Calculations on P(Se) (site 3 of 3) in NbWSe3Te in P3m1, no. 156 (-1% biaxial strain in the (0001) plane, 1/12 doping) with rev-vdW-DF2 yield a substitutional energy of 1.05 eV.

Calculations on Sn(Sb) in B2AsSb in R3m, no. 160 (1 out of 7) with PBE yield a substitutional energy of 0.70 eV.

With PBE, we obtain for P(C) (site 1 of 2) in 4H-silicon carbide in P6_3mc, no. 186 (1 out of 16) (remark: doubtful) a substitutional energy of 2.75 eV.

Calculations on Co(Ca) (4-fold site) in orthorhombic dicalcium silicide (1 out of 16) with PBEsol yield a substitutional energy of 2.09 eV.

Calculations on Si(Al) (site 1 of 4) in Al4PAs3 in R3m, no. 160 (biaxial ε∥ = +3% in (0001) ({111} in cubic indices), 1/16 substitution) with LDA (remark: doubtful: it includes the strain energy of another functional's geometry) yield a substitutional energy of 1.66 eV.

Calculations on Au(Pt) in fcc platinum (1 out of 27) with LDA (remark: doubtful: it includes the strain energy of another functional's geometry) yield a substitutional energy of 0.41 eV.

With LDA, we obtain for Nb(Mo) in Li2HfMoO6 in R3, no. 146 (1 out of 4) (remark: doubtful: it includes the strain energy of another functional's geometry) a substitutional energy of -0.34 eV.

With PET-OMat-S (machine-learned potential), we obtain for Br(Te) (site 3 of 3) in Ti4S2Se3Te3 in P3m1, no. 156 (1 out of 9) (remark: doubtful: it includes the strain energy of another functional's geometry) a substitutional energy of -1.05 eV.